DFT results

Crystal; Case; Functional; Remark; Result
bare Cu(111); reaction Mo(PhEt)2 → Mo(PhEt)* + PhEt* (Mo(PhEt)2 = bis(ethylbenzene)molybdenum), 1.48 nm² cell; RPBE//r2SCAN+rVV10; "r2SCAN+rVV10 missed its lab check on barriers; a structure isn't fully relaxed; the path was followed in a higher electronic state; the saddle covers only part of the step"; transition-state energy (relative to the separated reactants) 2.47 eV
bare TiSi2(001) in the C54 phase; "reaction [C2H5O]* + MoCl5 → Cl* + [C2H5O]MoCl4 at a full inhibitor layer of ethanol (bound by EtOH → C2H5O* + H*; 5.1 per nm²), lateral cell area 1.57 nm², under 10 Pa of gas"; transition-state theory on r2SCAN+rVV10; "not checked against measurements; an unconfirmed saddle; the adsorbed precursor is ionized, so this holds only at about one per cell; the separated products may be too high; the slab has a lower form; with estimated vibrations"; "log10 of the net rate per site in s⁻¹, ignoring competing reactions (250 °C) 2.7; log10 of the net rate per site in s⁻¹, ignoring competing reactions (400 °C) 2.1; log10 of the net rate per site in s⁻¹, ignoring competing reactions (550 °C) 1.3"